DFT results

Formula	System	Method	Remark	Energy of the molecule beside the bond before it reacts (relative to the free gas and the empty glass) [eV]
amorphous carbon-doped silicon oxide (SiCOH) with a methyl/Si molar ratio of two thirds (represented by Si27C18O45H54)	reaction Si-CH3 + H2 → Si-H + CH4 of one molecule with one Si-CH3 bond, scission of one 1.84 Å bond chosen for its low-energy product, with 3 O and 1 C around the attacked silicon and 3 H and 1 Si around the leaving carbon, whose other bonds lie 107°, 112° and 113° from it	r2SCAN on r2SCAN+rVV10 geometries	not checked against measurements; the glass is a bond-switching model	0.08
amorphous SiC:H with a hydrogen content of 42 at.% (simulation cell Si40C44H60)	reaction Si-CH3 + H2O → Si-OH + CH4 of one molecule with one Si-CH3 bond, for cleavage of one typical 1.88 Å bond between the attacked Si center with 1 H and 3 C ligands and a leaving C connected to 3 H and 1 Si at 109, 111 and 115 degrees to that bond	rev-vdW-DF2 on r2SCAN+rVV10 geometries	not checked against measurements; the glass is a bond-switching model	0.14
Si30C10O55H30 supercell representing OSG (SiCOH) with 1 terminal methyl per 3 Si	reaction Si-CH3 + H2O → Si-OH + CH4 of one molecule with one Si-CH3 bond, single site chosen for a low-energy transition state: bond length 1.83 Å, Si under attack with 3 O and 1 C neighbors, departing C with 3 H and 1 Si neighbors and angles to the bond of 109°, 111° and 113°	r2SCAN+rVV10	not checked against measurements; the glass is a bond-switching model	-0.37
B/P co-doped amorphous silica (3 B and 2 P per 14 Si, Si28B6P4O75 supercell)	reaction Si-O + H2O → Si-OH + H-O of one molecule with one Si-O bond, one 1.65 Å bond screened for low product energy, nearest neighbours 4 O for the attacked Si and 1 P plus 1 Si for the leaving O, whose bond angle is 137°	r2SCAN+rVV10	not checked against measurements; the glass is a bond-switching model	-0.08
a-SiCN:H with 39 at.% H (modeled as Si36N22C28H54)	reaction Si-N + H2 → Si-H + H-N of one molecule with one Si-N bond, for a single 1.79 Å bond selected for its low transition-state energy, attacked Si coordinated by 1 N and 3 C, leaving N by 3 Si at 106° and 115° to that bond	r2SCAN on r2SCAN+rVV10 geometries	not checked against measurements; the glass is a bond-switching model	-0.03
phosphosilicate glass (PSG) with P:Si = 1:8 (Si32P4O74 model)	reaction P=O + H2O → P(OH)-OH of one molecule with one P=O bond, attack on P at one representative 1.45 Å double bond whose O is attached to 1 P, with P–O distances of 1.45, 1.57, 1.57 and 1.58 Å around the attacked atom	r2SCAN on r2SCAN+rVV10 geometries	not checked against measurements; the glass is a bond-switching model	-0.30
SiO2 glass	reaction Si-O + CH3OH → Si-OCH3 + H-O of one molecule with one Si-O bond, breaking one 1.64 Å bond, chosen for its low saddle-point energy, between an attacked Si with 4 O ligands and a leaving O linking 2 Si at an angle of 128°	PBE0-D3(BJ) on r2SCAN+rVV10 geometries	not checked against measurements; a learned potential made the glass	-0.25
amorphous hydrogenated silicon with 10 at.% hydrogen content (simulated as H12Si108)	reaction Si-H + H2 → Si-H + H2 of one molecule with one Si-H bond, at one 1.49 Å bond picked for a low transition state, with the attacked Si bonded to 2 H and 2 Si, and the leaving H to 1 Si	r2SCAN+rVV10	not checked against measurements; a learned potential made the glass; some cells of the glass have a lower form	-0.13
Al2O3 glass	reaction Al-O + NH3 → Al-NH2 + H-O of one molecule with one Al-O bond, representative scissile bond of 1.77 Å, attacked Al center 4-fold coordinated by O, departing O 3-fold by Al, angled 115° and 118° from that bond	rev-vdW-DF2 on r2SCAN+rVV10 geometries	not checked against measurements; a learned potential made the glass; other bonds change too; the search is unsure in glasses with a metal	1.19
Si2N2O glass	reaction Si-O + H2O → Si-OH + H-O of one molecule with one Si-O bond, for one representative 1.64 Å Si–O bond, attacked Si coordinated by 1 O and 3 N, leaving O by 2 Si, Si–O–Si angle 114°	r2SCAN on r2SCAN+rVV10 geometries	not checked against measurements; a learned potential made the glass; other bonds change too	0.14
amorphous SiOCN containing 11 atomic percent hydrogen (modeled as Si40O40N18C10H14)	reaction Si-N + NH3 → Si-NH2 + H-N of one molecule with one Si-N bond, at a representative 1.73 Å Si–N bond, attacked Si coordinated by 2 O, 1 N and 1 C, leaving N by 3 Si at 116° and 118° to the bond	PBE0-D3(BJ) on r2SCAN+rVV10 geometries	not checked against measurements; the glass is a bond-switching model	-0.63
Si44N62H26 model of a-SiN:H with 20% hydrogen content	reaction Si-N + H2 → Si-H + H-N of one molecule with one Si-N bond, representative scissile bond of 1.8 Å, attacked Si center 4-fold coordinated by N, departing N 3-fold by Si, angled 113° and 140° from that bond	r2SCAN+rVV10	not checked against measurements; the glass is a bond-switching model	0.06
amorphous SiO2 with one OH group to six Si (modelled as Si36O75H6)	reaction Si-O + HCl → Si-Cl + H-O of one molecule with one Si-O bond, at one 1.59 Å bond picked as typical, with the attacked Si bonded to 4 O, and the leaving O to 2 Si at an angle of 172° to the bond	r2SCAN+rVV10	not checked against measurements; the glass is a bond-switching model	0.09
organosilicate glass (SiCOH) with 25% of its bridges as Si-CH2-Si (Si32C16O48H32 model)	reaction Si-O + HF → Si-F + H-O of one molecule with one Si-O bond, for one representative 1.63 Å Si–O bond, attacked Si coordinated by 4 O, leaving O by 2 Si, Si–O–Si angle 128°	r2SCAN on r2SCAN+rVV10 geometries	not checked against measurements; the glass is a bond-switching model	-0.32
amorphous SiBCN containing 8 atomic percent hydrogen (modeled as Si28B24N54C8H10)	reaction Si-C + H2O → Si-OH + H-C of one molecule with one Si-C bond, single site chosen for a low-energy transition state: bond length 1.93 Å, Si under attack with 3 N and 1 C neighbors, departing C with 2 B and 2 Si neighbors and angles to the bond of 95°, 112° and 129°	r2SCAN+rVV10	not checked against measurements; the glass is a bond-switching model; this glass's gap and easiest reactions may be those of defects	-0.73
amorphous Hf2Si2O5N2	reaction Hf-N + H2O → Hf-OH + H-N of one molecule with one Hf-N bond, at one 2.08 Å bond picked as typical, with the attacked Hf bonded to 5 O and 2 N, and the leaving N to 1 Si and 2 Hf at angles of 106° and 122° to the bond	r2SCAN on r2SCAN+rVV10 geometries	not checked against measurements; a learned potential made the glass; other bonds change too; the search is unsure in glasses with a metal	-0.60
SiOₓ (amorphous, x = 1.5, cell formula Si44O66)	reaction Si-Si + H2O → Si-OH + H-Si of one molecule with one Si-Si bond, selected typical bond: 2.33 Å, target Si coordination: 3 O and 1 Si, leaving Si coordination: 1 O and 3 Si, angles to the bond at the leaving atom: 104°, 108°, 114°	r2SCAN on r2SCAN+rVV10 geometries	not checked against measurements; the glass is a bond-switching model	-0.25
hydrogenated a-C containing 36 atom % H (C96H54 supercell)	reaction C=C + HF → C(F)-CH of one molecule with one C=C bond, at one 1.34 Å bond picked as typical, with the attacked C bonded to 3 C, and the double bond's other C to 1 H and 2 C at angles of 118° and 118° to the bond	r2SCAN+rVV10	not checked against measurements; the glass is a bond-switching model	0.98
Si4O5N2 glass	reaction Si-O + NH3 → Si-NH2 + H-O of one molecule with one Si-O bond, for one 1.65 Å Si–O bond selected for low transition-state energy, attacked Si coordinated by 2 O and 2 N, leaving O by 2 Si, Si–O–Si angle 91°	r2SCAN on r2SCAN+rVV10 geometries	not checked against measurements; a learned potential made the glass	-0.09
FSG dielectric (SiOF) with [F] = 7 at.% (Si36F8O68)	reaction Si-F + NH3 → Si-NH2 + HF of one molecule with one Si-F bond, one typical 1.58 Å bond, first coordination shell of the target Si: 1 × F at 1.58 Å and 3 × O at 1.60, 1.61, 1.61 Å, leaving F 1-fold coordinated by Si	rev-vdW-DF2 on r2SCAN+rVV10 geometries	not checked against measurements; the glass is a bond-switching model	-0.32